Calculated properties

| Formula | Symmetry | Theory | Remark | ΔE<sub>mix</sub> vs. Pbam Cs<sub>2</sub>PdTe<sub>2</sub> and Pbam Cs<sub>2</sub>PdSe<sub>2</sub> [meV/atom] |
|---|---|---|---|---|
| Cs4Pd2Te3Se | Pm | DFT (r2SCAN) | doubtful: the cell and its end members may not have kept one structure | 6.106 |